Simulation summary

| Crystal | Space group | Case | Theory | Result |
|---|---|---|---|---|
| Al₂CuNiPt₂ | R3m, #160 | [1-100], [11-20] shear strain component = +2.25% | r²SCAN | DOS within ~0.2 eV of EF 0.467 states/eV per atom; energy difference ΔE with respect to the unstrained lattice 0.168 meV atom⁻¹; shearing stress (τ) 0.128 GPa |
| InLiCs₂F₆ | P-3m1, #164 | - | GGA-PBEsol | G_VRH 8.67 GPa; aggregate Young's modulus Y (VRH) 23.14 GPa; C11 38.35 GPa; C12 16.23 GPa; C13 8.61 GPa |